Computed values

Q: What does HSE give for the neutral Ir_In defect in tetragonal InIr₂Sr₂Si [P4mm, tetragonal] (calculated in a cell of 24 atoms) (remark: doubtful: the average over energy may be far from the value at the Fermi level itself, and can even change the other way)?
A: The density of states within about 0.4 eV of the Fermi level is 0.287 states/eV per atom.

Q: What does GGA-PBEsol give for the Ga_Ge defect (next to 1 Ge and 3 Sn) in monoclinic Sn₂Ge₃C [Cm, monoclinic] (1 of 18 replaced)?
A: The density of states within about 0.4 eV of the Fermi level is 0.107 states/eV per atom.

Task: estimate the HSE result for the Hf_Zr defect in tetragonal Pd₆ZrSc [P4/mmm, tetragonal] (1 of 4 replaced) (remark: doubtful).
Answer: density of states within about 0.4 eV of the Fermi level 0.135 states/eV per atom

Q: What does LDA give for the neutral V_P defect (7-fold site) in hexagonal Ni₁₂U₂P₇ [P-6, hexagonal] (calculated in a cell of 42 atoms)?
A: The density of states within about 0.4 eV of the Fermi level is 1.063 states/eV per atom, the spin polarisation near the Fermi level is 27.98 %, the net spin moment of the cell is 7.03 μB and the largest spin moment on one atom is 1.370 μB.

Task: estimate the AM05 result for cubic SnFe₃C [Pm-3m, cubic].
Answer: density of states within about 0.4 eV of the Fermi level 1.178 states/eV per atom

Q: What does LDA give for the Al_V defect in AlB2-type VB₂ (1 of 8 replaced)?
A: The density of states within about 0.4 eV of the Fermi level is 0.400 states/eV per atom.

Task: estimate the r²SCAN result for the Rh_Ni defect (next to 7 Al, 1 Cu and 6 Ni) in monoclinic Al₅CuNi₆ [C2/m, monoclinic] (1 of 12 replaced).
Answer: density of states within about 0.4 eV of the Fermi level 0.508 states/eV per atom

Task: estimate the r²SCAN result for PrBi2O4Br [P4/mmm].
Answer: density of states within about 0.4 eV of the Fermi level 0.335 states/eV per atom, spin polarisation near the Fermi level 94.93 % and largest spin moment on one atom 1.897 μB

Task: estimate the GGA-PBEsol result for monoclinic AlAg₃ [C2/m, monoclinic].
Answer: density of states within about 0.4 eV of the Fermi level 0.281 states/eV per atom

Task: estimate the GGA-PBEsol result for hexagonal In₃PtIr₂Mg₃ [P-62m, hexagonal].
Answer: density of states within about 0.4 eV of the Fermi level 0.420 states/eV per atom

Task: estimate the r²SCAN result for the neutral V_Ba defect in rhombohedral RhSrBaGe [R3m, rhombohedral] (calculated in a cell of 28 atoms).
Answer: density of states within about 0.4 eV of the Fermi level 0.882 states/eV per atom

Task: estimate the MVS result for NiAs-type NiTe [P6₃/mmc, hexagonal].
Answer: density of states within about 0.4 eV of the Fermi level 0.630 states/eV per atom

Task: estimate the r2SCAN+D3(BJ) result for monoclinic TiNb₂HfO₈ [Pm, monoclinic].
Answer: density of states within about 0.4 eV of the Fermi level 0.220 states/eV per atom

Task: estimate the GGA-PBEsol result for Zn substituting for Al (site 2 of 4) in TiCo2Ni3Al4 [P4mm] (12.5% Zn).
Answer: density of states within about 0.4 eV of the Fermi level 0.640 states/eV per atom, spin polarisation near the Fermi level 3.82 %, net spin moment of the cell 0.779 μB and largest spin moment on one atom 0.251 μB

Task: estimate the TM result for tetragonal Al₅Fe [I4/mcm, tetragonal].
Answer: density of states within about 0.4 eV of the Fermi level 0.607 states/eV per atom

Q: What does GGA-PBEsol give for K substituting for Sr (12-fold site) in Sr6ZnIn [C2/m] (1 in 24)?
A: The density of states within about 0.4 eV of the Fermi level is 0.937 states/eV per atom.